Simulation summary

According to RPBE on r2SCAN geometries, an Au atom inserted into amorphous TiB2 (relaxed from the largest voids, mean over sites) (remark: the same calculation in r2SCAN missed its lab check; a learned potential made the glass; the glass settled further at some sites; some hops end in hardly any well; single hops understate the barrier to diffusion) has a min Em (single hop) of 2.31 eV and an E_sol at the saddle point of the easiest hop, referenced to bulk Au of 3.24 eV. According to RPBE on r2SCAN geometries, an extra Mg atom in amorphous Ti38B25N37 (relaxed from the largest voids, mean over sites) (remark: the same calculation in r2SCAN missed its lab check; a learned potential made the glass; other atoms move most in some hops; single hops understate the barrier to diffusion) has a min Em (single hop) of 1.41 eV and an E_sol at the saddle point of the easiest hop, referenced to bulk Mg of 1.35 eV. At the RPBE on r2SCAN geometries level, an Bi atom inserted into amorphous Ru37Ta37N26 (relaxed from the largest voids, mean over sites) (remark: the same calculation in r2SCAN missed its lab check; a learned potential made the glass; single hops understate the barrier to diffusion) shows a min Em (single hop) of 3.27 eV and an E_sol at the saddle point of the easiest hop, referenced to bulk Bi of 5.90 eV. At the PBEsol on r2SCAN geometries level, an Au atom inserted into amorphous Cu50Zr50 (relaxed from the largest voids, mean over sites) (remark: the same calculation in r2SCAN missed its lab check; a learned potential made the glass; other atoms move most in some hops; single hops understate the barrier to diffusion) shows a min Em (single hop) of 0.92 eV. According to DFT-r2SCAN, an Sb atom inserted into amorphous Zr41Si11N48 (relaxed from the largest voids, mean over sites) (remark: this method missed its lab check; a learned potential made the glass; single hops understate the barrier to diffusion) has a min Em (single hop) of 1.36 eV and an E_sol at the saddle point of the easiest hop, referenced to bulk Sb of 2.14 eV. According to RPBE on r2SCAN geometries, an B atom inserted into amorphous TaC (relaxed from the largest voids, mean over sites) (remark: the same calculation in r2SCAN missed its lab check; a learned potential made the glass; the glass settled further at some sites; single hops understate the barrier to diffusion) has a min Em (single hop) of 0.79 eV and an E_sol at the saddle point of the easiest hop, referenced to bulk B of 0.98 eV. At the PBEsol on r2SCAN geometries level, an Au atom inserted into amorphous Ta40W35Si25 (relaxed from the largest voids, mean over sites) (remark: the same calculation in r2SCAN missed its lab check; a learned potential made the glass; other atoms move most in some hops; the glass settled further at some sites; single hops understate the barrier to diffusion) shows a min Em (single hop) of 1.18 eV and an E_sol at the saddle point of the easiest hop, referenced to bulk Au of 2.22 eV. According to PBEsol on r2SCAN geometries, an Re atom inserted into amorphous Ta39Al14N47 (relaxed from the largest voids, mean over sites) (remark: the same calculation in r2SCAN missed its lab check; a learned potential made the glass; some hops end in hardly any well; single hops understate the barrier to diffusion) has a min Em (single hop) of 1.42 eV and an E_sol at the saddle point of the easiest hop, referenced to bulk Re of 3.50 eV. According to PBEsol on r2SCAN geometries, an Zr atom inserted into amorphous Ta39Al14N47 (relaxed from the largest voids, mean over sites) (remark: the same calculation in r2SCAN missed its lab check; a learned potential made the glass; some hops end in hardly any well; other atoms move most in some hops; single hops understate the barrier to diffusion) has a min Em (single hop) of 2.89 eV and an E_sol at the saddle point of the easiest hop, referenced to bulk Zr of 2.09 eV. According to DFT-r2SCAN, an Ag atom inserted into amorphous Ru50Ti50 (relaxed from the largest voids, mean over sites) (remark: this method missed its lab check; a learned potential made the glass; a lower path may be missing; the glass settled further at some sites; other atoms move most in some hops; single hops understate the barrier to diffusion) has a min Em (single hop) of 1.22 eV. According to DFT-r2SCAN, an B atom inserted into amorphous Mo2C (relaxed from the largest voids, mean over sites) (remark: this method missed its lab check; a learned potential made the glass; single hops understate the barrier to diffusion) has a min Em (single hop) of 0.80 eV and an E_sol at the saddle point of the easiest hop, referenced to bulk B of 0.71 eV. According to RPBE on r2SCAN geometries, an Nb atom inserted into amorphous Mo2C (relaxed from the largest voids, mean over sites) (remark: the same calculation in r2SCAN missed its lab check; a learned potential made the glass; single hops understate the barrier to diffusion) has a min Em (single hop) of 2.49 eV and an E_sol at the saddle point of the easiest hop, referenced to bulk Nb of 3.02 eV. According to PBEsol on r2SCAN geometries, an extra Y atom in amorphous Ti42Si8N50 (relaxed from the largest voids, mean over sites) (remark: the same calculation in r2SCAN missed its lab check; a learned potential made the glass; a lower path may be missing; the glass settled further at some sites; single hops understate the barrier to diffusion) has a min Em (single hop) of 2.01 eV and an E_sol at the saddle point of the easiest hop, referenced to bulk Y of 0.04 eV. At the DFT-r2SCAN level, an P atom inserted into amorphous W36Si14N50 (relaxed from the largest voids, mean over sites) (remark: this method missed its lab check; a learned potential made the glass; some hops end in hardly any well; some hops don't start from their lowest state; the glass settled further at some sites; single hops understate the barrier to diffusion) shows a min Em (single hop) of 1.31 eV and an E_sol at the saddle point of the easiest hop, referenced to bulk P of 1.58 eV. At the PBEsol on r2SCAN geometries level, an K atom inserted into amorphous W36Si14N50 (relaxed from the largest voids, mean over sites) (remark: the same calculation in r2SCAN missed its lab check; a learned potential made the glass; the glass settled further at some sites; other atoms move most in some hops; single hops understate the barrier to diffusion) shows a min Em (single hop) of 2.49 eV and an E_sol at the saddle point of the easiest hop, referenced to bulk K of 2.42 eV. According to DFT-r2SCAN, an Re atom inserted into amorphous Mo2C (relaxed from the largest voids, mean over sites) (remark: this method missed its lab check; a learned potential made the glass; other atoms move most in some hops; single hops understate the barrier to diffusion) has a min Em (single hop) of 2.09 eV and an E_sol at the saddle point of the easiest hop, referenced to bulk Re of 3.37 eV.